## zincite (zinc(II) oxide), S_O–V_O center, defect charge of 0
DFT-r2SCAN results
remark: such values missed their lab check, which had only other elements
ΔE_B(Zn 2p) w.r.t. perfect bulk (initial-state approx., 1 atom, 1.2 Å from defect center): 1.50 eV
ΔE_B(Zn 2p) w.r.t. perfect bulk (initial-state approx., 1 atom, 2.0 Å from defect center): 0.93 eV
initial-state chemical shift of the Zn 2p binding energy with respect to the defect-free host, averaged over 2 atoms located 2.8 Å from the center of the defect: 0.49 eV
initial-state chemical shift of the Zn 2p binding energy with respect to the defect-free host, averaged over 2 atoms located 2.9 Å from the center of the defect: 1.03 eV
ΔE_B(Zn 2p) w.r.t. perfect bulk (initial-state approx., 1 atom, 3.7 Å from defect center): 0.47 eV

## InGaZnO4 [P2/m], Mg on Zn's site next to a vacancy of Ga, Ga and Zn ordered in rows, charge -3
DFT-r2SCAN results
remark: such values missed their lab check, which had only other elements
ΔE_B(Zn 2p) w.r.t. perfect bulk (initial-state approx., 1 atom, 2.7 Å from defect center): -1.31 eV
gallium 2p initial-state core-level shift (CLS) in binding energy with respect to the pristine crystal, for the one atom with the lower value among 2 inequivalent types 2.8 Å from the center of the defect: -1.45 eV
initial-state Ga 2p core-level binding energy shift relative to the pristine crystal for an atom 2.8 Å from the defect center (higher value of 2 inequivalent site types at that distance): -1.21 eV
ΔE_B(Zn 2p) w.r.t. perfect bulk (initial-state approx., 1 atom, 2.8 Å from defect center): -1.16 eV
initial-state chemical shift of the Zn 2p binding energy with respect to the defect-free host, averaged over 2 atoms located 3.6 Å from the center of the defect: -1.12 eV
ΔE_B(Zn 2p) w.r.t. perfect bulk (initial-state approx., 1 atom, 4.3 Å from defect center): -1.09 eV